Calculations on the reaction O-H* + (O)2Hf(NMe2)2* → (O)3Hf(NMe2)* + HNMe2 (later ligand exchange; following O-H* + Hf(NMe2)4 → O-Hf(NMe2)3* + HNMe2 and then O-H* + O-Hf(NMe2)3* → (O)2Hf(NMe2)2* + HNMe2; the grafted Hf is bonded to four O of the surface) on hydroxylated monoclinic HfO2(-111) with 2.3 terminal and 2.3 bridging OH/nm² (periodic surface cell, 1.31 nm²) with HSE06-D3(BJ)//r2SCAN+rVV10 (remark: not checked against measurements; may be largely strain) yield a desorption energy of the gaseous product of 1.76 eV. With ωB97M-V//r2SCAN+rVV10 with a CCSD(T) cluster correction, we obtain for the reaction SiH4(g) + Cl* → H* + SiH3Cl(g) (exchange with a surface group; the two bonds swap partners) at a surface Si atom on strained Si(001)-2x1:Cl (−3.0% in-plane, negative for compression) (periodic surface cell, 2.22 nm²) (remark: not checked against measurements; includes a rearrangement after desorption) a desorption energy of the gaseous product of -0.19 eV. Calculations on the reaction O-H* + MoOCl4 → O-MoOCl3* + HCl (first ligand exchange) on alpha-cristobalite SiO2 (101) surface, single silanol coverage 4.9 /nm² (periodic surface cell, 1.63 nm²) with ωB97M-V//r2SCAN+rVV10 with a CCSD(T) cluster correction (remark: not checked against measurements) yield a desorption energy of the gaseous product of 0.61 eV. Calculations on the etch step *WBr + *Br → WBr2(g) (the W is an adatom, and takes Br from the terrace) on W(110) with 0.9 Br per nm² on its terrace (1.13 nm² cell) with r2SCAN+rVV10 (remark: not checked against measurements; the open-shell product is less sure) yield a desorption energy of the gaseous product of 7.08 eV. Calculations on the reaction GeH4(g) + Cl* → H* + GeH3Cl(g) (exchange with a surface group; the two bonds swap partners) at a surface Ge atom on Cl-terminated Ge(110) (periodic surface cell, 1.36 nm²) with rev-vdW-DF2//r2SCAN+rVV10 (remark: not checked against measurements; includes a rearrangement after desorption; includes the strain of a crowded layer) yield a desorption energy of the gaseous product of -1.12 eV. With r2SCAN+rVV10, we obtain for the reaction O-H* + HfCp(NMe2)3 → O-Hf(C5H5)(NMe2)2* + HNMe2 (first ligand exchange) on hydroxylated monoclinic ZrO2(001), with 7.5 bridging OH per nm² (1.07 nm² cell) (remark: not checked against measurements; includes a rearrangement after desorption) a desorption energy of the gaseous product of -0.23 eV. Calculations on the reaction SiH4(g) + Cl* → H* + SiH3Cl(g) (exchange with a surface group; the two bonds swap partners) at a surface Ge atom next to Ge on Si(001)-(2×1):Cl (periodic surface cell, 2.36 nm²) with r2SCAN+rVV10 (remark: not checked against measurements; includes a rearrangement after desorption; other bonds change too) yield a desorption energy of the gaseous product of -0.11 eV. With rev-vdW-DF2//r2SCAN+rVV10, we obtain for the etch step *Mo + *OH + HCl(g) → *Mo-Cl + H2O(g) (HCl turning OH into H2O; once the site has reacted with 1 HCl) on Mo(110), with half a layer of O in threefold hollows (2×1) (1.12 nm² cell) (remark: not checked against measurements; a better way to the gas may need less) a desorption energy of the gaseous product of 0.70 eV. With ωB97M-V//r2SCAN+rVV10, we obtain for the reaction OH* + aniline → NHPh* + H2O (surface group's replacement) on hydroxylated MgO(111), with 13.1 bridging OH per nm² (0.91 nm² cell) (remark: not checked against measurements; includes a rearrangement after desorption; the product isn't quite the equation's) a desorption energy of the gaseous product of -1.04 eV. Calculations on the reaction N-H* + SiH(NMe2)3 → N-Si(NMe2)3* + H2 (first ligand exchange) on β-Si3N4(0001) with 6.0 NH2 and 6.0 NH per nm² (1.50 nm² cell) with ωB97M-V//r2SCAN+rVV10 (remark: not checked against measurements; includes a rearrangement after desorption) yield a desorption energy of the gaseous product of -0.51 eV. With ωB97M-V//r2SCAN+rVV10, we obtain for the reaction O-H* + O-Co(C5H5)* → (O)2Co* + CpH (later ligand exchange; following O-H* + CoCp2 → O-Co(C5H5)* + CpH; the grafted Co is bonded to one O and two OH of the surface) on hydroxylated α-Al2O3(0001), with 15.3 bridging OH per nm² (1.37 nm² cell) (remark: not checked against measurements; the reference surface isn't in its lowest form; the surface rearranged as it relaxed) a desorption energy of the gaseous product of 1.30 eV. With RPBE//r2SCAN+rVV10, we obtain for the reaction SiH4(g) + Cl* → H* + SiH3Cl(g) (exchange with a surface group; the two bonds swap partners) at a surface Si atom on chlorine-terminated Si(001)-2×1 surface with one phosphorus atom just beneath the reaction site (periodic surface cell, 2.36 nm²) (remark: not checked against measurements; includes a rearrangement after desorption) a desorption energy of the gaseous product of -1.15 eV. Calculations on the etch step *OH + *OH → *O + H2O(g) (H2O forming from OH and a neighbouring OH; once the site has reacted with 2 HF) on bare anatase TiO2(101) surface (1.16 nm^2 surface supercell) with HSE06-D3(BJ)//r2SCAN+rVV10 (remark: not checked against measurements; a better way to the gas may need less) yield a desorption energy of the gaseous product of 0.80 eV. With r2SCAN+rVV10, we obtain for the etch step *ReF3 + *F → ReF4(g) (the Re is an adatom, and takes F from the terrace) on Re(0001) with a terrace F density of 3.8 per nm² (1.05 nm^2 surface supercell) (remark: not checked against measurements; the open-shell product is less sure; the path was followed in a higher electronic state) a desorption energy of the gaseous product of 4.07 eV. Calculations on the reaction O-H* + O-W(NtBu)2(NMe2)* → (O)2W(NtBu)2* + HNMe2 (later ligand exchange; following O-H* + W(NtBu)2(NMe2)2 → O-W(NtBu)2(NMe2)* + HNMe2; the grafted W is bonded to one O and one OH of the surface) on OH-covered a-InGaZnO4 with 6.9 OH nm⁻² (periodic surface cell, 1.16 nm²) with ωB97M-V//r2SCAN+rVV10 (remark: not checked against measurements; includes a rearrangement after desorption; one patch of a glass that a learned potential made) yield a desorption energy of the gaseous product of -0.38 eV. With HSE06-D3(BJ)//r2SCAN+rVV10, we obtain for the etch step *OH + *OH → *O + H2O(g) (H2O forming from OH and a neighbouring OH; once the site has reacted with 2 HCl) on clean NiO(100) (1.38 nm^2 surface supercell) (remark: not checked against measurements; no Hubbard U) a desorption energy of the gaseous product of -0.09 eV. Calculations on the etch step *Ta + *OH + HF(g) → *Ta-F + H2O(g) (HF turning OH into H2O) on a-Ta2O5 with 4.7 surface OH sites per nm² (at a site with one Ta that starts bonded to O at 1.88, O at 1.93, O at 1.98, O at 2.01, O at 2.02 and O at 2.14 Å, 1.27 nm² cell) with rev-vdW-DF2//r2SCAN+rVV10 (remark: not checked against measurements; a better way to the gas may need less; one patch of a glass that a learned potential made; the surface is metastable, as it has a lower form) yield a desorption energy of the gaseous product of 1.16 eV. With RPBE//r2SCAN+rVV10, we obtain for the etch step *Ir + *O → IrO(g) (the Ir is an adatom, and takes O from the terrace) on Ir(111) with a terrace O density of 1.0 per nm² (1.02 nm^2 surface supercell) (remark: not checked against measurements; the open-shell product is less sure) a desorption energy of the gaseous product of 3.66 eV and a desorption energy of the gaseous product (from its lowest adsorbed form found) of 5.00 eV. With RPBE//r2SCAN+rVV10, we obtain for the etch step *RhBr + *Br → RhBr2(g) (the Rh is an adatom, and takes Br from the terrace) on Rh(111) with a terrace Br density of 4.0 per nm² (0.99 nm^2 surface supercell) (remark: not checked against measurements; its electronic state is in doubt; r2SCAN+rVV10's magnetism here may be an artefact; the open-shell product is less sure) a desorption energy of the gaseous product of 2.55 eV and a desorption energy of the gaseous product (from its lowest adsorbed form found) of 2.71 eV. Calculations on the ligand transfer F* + AlCl(CH3)2 → CH3* + AlFCl(CH3), which hands CH3 to a top Ga atom (originally bonded to 3 F and 2 O; already with 1 CH3 in place of as many F) on fluorinated β-Ga2O3(010) with 11.6 F/nm² (1.37 nm^2 surface supercell) with r2SCAN+rVV10 (remark: not checked against measurements; includes a rearrangement after desorption; the ligand ends on another atom; the surface is metastable, as it has a lower form) yield a desorption energy of the gaseous product of -0.48 eV.